First-principles data

Task: estimate the r2SCAN meta-GGA result for Ba12SrCa3Ru8O36 (space group P-3m1, #164).
Answer: density 6.00 g/cc

Task: estimate the r2SCAN shifted to the HSE06 gap result for Eu(ClO4)3 (space group P63/m, #176).
Answer: calculated absorption onset energy minus bandgap 0.00 eV, photon energy at which the direct absorption coefficient reaches 10 μm⁻¹ 2.16 eV and ideal PCE at 0.5 μm absorber thickness (direct transitions only) 19.4 %

Task: estimate the r2SCAN meta-GGA result for CaLaCo2Ge4 (space group Amm2).
Answer: average volume per atom 18.8 A^3/atom

Task: estimate the r2SCAN meta-GGA result for WRuIr6 (space group P4/mmm, #123).
Answer: mean interband ε″ (800–2500 nm) 75

Q: What does r2SCAN shifted to the HSE06 gap give for Ba2CaCuGa2F14 (space group C2/c, #15)?
A: The photon energy at which the direct absorption coefficient reaches 1 μm⁻¹ is 7.61 eV, the calculated absorption onset energy minus bandgap is 2.40 eV, the photon energy at which the direct absorption coefficient reaches 10 μm⁻¹ is 8.60 eV, the 589 nm absorption coefficient due to k-conserving transitions is 0.00 per μm and the ideal PCE at 0.5 μm absorber thickness (direct transitions only) is 0.0 %.

Task: estimate the r2SCAN shifted to the HSE06 gap + SOC result for TlPb2YBr8 (space group P2/m, #10).
Answer: photon energy at which the direct absorption coefficient reaches 1 μm⁻¹ 3.20 eV, calculated absorption onset energy minus bandgap 0.37 eV, photon energy at which the direct absorption coefficient reaches 10 μm⁻¹ 3.67 eV, 589 nm absorption coefficient due to k-conserving transitions 0.00 per μm and ideal PCE at 0.5 μm absorber thickness (direct transitions only) 2.5 %

Q: What does r2SCAN meta-GGA give for Au2Sn3 (space group P63/mmc, #194)?
A: The K_0 is 79 GPa.

Task: estimate the r2SCAN meta-GGA result for Y2WO6 (space group P212121, #19).
Answer: yttrium 4d occupation number per atom 1.1, band center ε_4d − E_VBM of occupied Y states -2.62 eV, tungsten 5d occupation number per atom 3.0, band center ε_5d − E_VBM of occupied W states -4.13 eV, oxygen 2p occupation number per atom 4.9 and band center ε_2p − E_VBM of occupied O states -2.00 eV